Computed values

1. TaLa2NaO6 [R3], neutral antisite Na on the La sublattice (Na_La) (site 1 of 2), 30-atom host supercell: DFT-LDA (remark: doubtful: the cell, or its vacuum, may be too small for this result) largest spin moment on one atom 0.608 μB
2. NiZrHf2(110) [P4/mmm], t_film = 8.9 Å: r²SCAN density of states within about 0.2 eV of the Fermi level 0.930 states/eV per atom
3. MoNi2, (001) film, about 8 Å thick ({0001} on the underlying hexagonal axes): WC density of states within about 0.2 eV of the Fermi level 0.938 states/eV per atom
4. SnMo3S5Se3 [P3m1], neutral missing S atom (v_S) (site 4 of 5), 36-atom cell, chemical potentials of the pure elements: vdW-DF3-opt1 (remark: doubtful: it includes the strain energy of another functional's geometry) formation energy -0.9 eV
5. InAl2NAs2, (11-20) film, about 8 Å thick (on the ordered crystal's own axes): HSE (remark: doubtful: the k-points may have missed a band edge, or a crossing of bands) theoretical band gap 1.7 eV
6. BiV5Zr6C2 [Cm], two solute atoms near each other: r2SCAN+rVV10+SOC (remark: doubtful: it includes the strain energy of another functional's geometry) interaction energy of the pair (negative for attraction) 0.078 eV
7. V, slab model of the (111) surface, ca. 8 Å thick, outermost vanadium exchanged for tungsten: HISS density of states within about 0.2 eV of the Fermi level 0.674 states/eV per atom
8. Tl2SiSe3 [P-1], neutral antisite Se on the Tl sublattice (Se_Tl) (8-fold site), 36-atom host supercell: DFT-LDA (remark: doubtful) net spin moment of the cell 1 μB, largest spin moment on one atom 0.418 μB
9. Cu2LaMg6 [P4/mmm]: r²SCAN (remark: doubtful: the k-mesh, or the interpolation on it, may be too coarse) density of states within about 0.4 eV of the Fermi level 0.531 states/eV per atom
10. Ti5Ge3 [P63/mcm]: r2SCAN+rVV10 density of states within about 0.4 eV of the Fermi level 0.663 states/eV per atom
11. ZrCs2I3Cl3 [Fmm2], Te atom occupying a Cl lattice site (Te_Cl) (site 2 of 2), x_Te = 16.7%: r²SCAN net spin moment of the cell 1 μB, largest spin moment on one atom 0.438 μB
12. MnTiTe8 [P422]: DFT-LDA volume 28 Å³/atom